Simulation summary

HSE06 run on Sr4ZnIn (space group P4/mmm), +1.2% uniaxial strain along [001] finished: density of electronic states g(E) within roughly 0.2 eV on either side of the Fermi level = 0.711 states/eV per atom, strain energy = 0.316 meV per atom, uniaxial stress (tension positive) = 0.273 GPa